{"compound": "Si vacancy near the interface of SiO2 on the (1-100) face of 4H-SiC", "system": "depth 1.1 Å on the 4H-SiC side of interface 2, 3C+1O coordination", "method": "HSE06 hybrid DFT", "remark": "one site in one model; the defect moves or rebonds away from this site; includes a wider rearrangement of the stack; its rebonding leaves an atom further out short of a bond; a broken-symmetry spin state; this method missed its lab check", "disproportionation energy U_eff for 2 D^q → D^(q+1) + D^(q−1), q = 0 [eV]": 0.73, "disproportionation energy U_eff for 2 D^q → D^(q+1) + D^(q−1), q = -1 [eV]": -0.27}